Within r²SCAN+D3(BJ), Ti2Mo2S5Se3 (P3m1) (+2.25% shear strain between [11-20] and [1-100]) (remark: without LO-TO splitting) is found to have a highest phonon wavenumber at q = 0 (without LO–TO splitting) of 446 cm⁻¹. La4Pt4SbP3 (Imm2) was studied in PBEsol, where its softest optical mode frequency at q = 0 (negative if unstable) equals -39.50 cm⁻¹. Within HSE06+D3(BJ), hexagonal GeSiC2 (P-6m2) (+0.5% strain applied along the [11-20] axis) is found to have a calculated band-gap energy of 2.1 eV. Within rev-vdW-DF2, cubic ZnIr2Ga (Fm-3m) is found to have a softest optical mode frequency at q = 0 (negative if unstable) of 130.2 cm⁻¹. Within PBEsol+U+SOC, tetragonal Cu2CdSiSe4 (I-42m) is found to have an average electron effective mass of 0.10 m_0. trigonal GaIn2As2Sb (P3m1) was studied in r2SCAN, where its softest optical mode frequency at q = 0 (negative if unstable) equals 35.89 cm⁻¹, its direction-averaged lattice contribution to the thermal conductivity at 300 K equals 9.879 W m⁻¹ K⁻¹, its 300 K lattice thermal conductivity (LTC) transverse to the c axis equals 10.20 W m⁻¹ K⁻¹, its κL along the c axis at 300 K equals 9.228 W m⁻¹ K⁻¹ and its average lattice thermal conductivity of the isotopically pure crystal at 300 K equals 9.931 W m⁻¹ K⁻¹. Within PET-MAD-S 1.6 (machine-learned potential), rhombohedral HgInPTe (R3m) (using the HgInPSe cell parameters) (remark: without LO-TO splitting) is found to have a highest phonon wavenumber at q = 0 (without LO–TO splitting) of 337 cm⁻¹. Measurements on unstrained ZnTiO3 (R-3) find a band gap of 3.1 eV. Within rev-vdW-DF2, LiNbO3-type zinc metatitanate (+3% (0001) biaxial strain) is found to have a calculated band-gap energy of 2.9 eV. tetragonal zirconium orthosilicate (I41/a) (using the ZrGeO4 cell parameters) was studied in HISS, where its calculated min. direct gap equals 6.682 eV. Within PBE0, tetragonal Ag2ZnGeTe4 (I-4) (shear strain of +3.6% between the [100] and [001] directions) is found to have a calculated band-gap energy of 1.4 eV. Within HSE12s, tetragonal MgYNO (P4/mmm) is found to have a calculated band-gap energy of 2.3 eV. cubic CdRh2In (Fm-3m) was studied in PET-OMAD-S (machine-learned potential), where its heat of formation equals -0.3 eV/atom. tetragonal AuMg2AlTe4 (I-42m) (at 1.5 GPa) was studied in PBEsol (remark: doubtful), where its relative permittivity εr (electronic contribution, averaged over directions) equals 8.154 and its n_avg (long-wavelength limit, mean over directions) equals 2.856. Within PBEsol, ScZrCoZn (P4mm) is found to have a V/N of 17 Å³ per atom. rhombohedral NaAgPbSnCl6 (R3) was studied in PBEsol, where its εs equals 21. Within PBEsol, tetragonal Pb2SnSiAs4 (I-4) (remark: doubtful: it relaxed to a cell whose proportions differ from the given one's by over 8%) is found to have a V/N of 26 Å³ per atom. rhombohedral In4AlAsSb4 (R3m) was studied in HSEsol, where its V/N equals 32 Å³ per atom. orthorhombic La2PdSi (Amm2) was studied in SevenNet-0 (machine-learned potential), where its heat of formation equals -0.8 eV/atom. tetragonal FeIr2Mg3 (P4/mmm) was studied in PBEsol (remark: not the ground state), where its net magnetization equals 0.5 μ_B/atom. Within PBEsol, AgBSe2 (C2/m) is found to have a V/N of 20 Å³ per atom. Within HSE06, Pb3SnSe2S2 (C2/m) (remark: doubtful: it includes the strain energy of another functional's geometry) is found to have an energy of mixing ΔE_mix (reference states: Pb3SnS4 and Pb3SnSe4, both in space group C2/m) of 8.165 meV atom⁻¹. monoclinic TlHfS2Cl (P21/m) (uniaxial ε_[010] = +3%, ε⊥ = 0) was studied in r2SCAN (remark: without LO-TO splitting), where its highest phonon wavenumber at q = 0 (without LO–TO splitting) equals 329 cm⁻¹. Within SCAN, tetragonal NbNi2In (P4/mmm) is found to have a V/N of 15 Å³ per atom. orthorhombic LiMgAuSe2 (Pccm) was studied in HSE06, where its calculated band-gap energy equals 2.8 eV.